Computed values

According to RPBE on rescaled r²SCAN geometries, a freestanding 1.43-nm-thick (100)-oriented thin film of Cu [Fm-3m] (8-layer slab) has a density of states at the Fermi level of 0.315 states/(eV atom).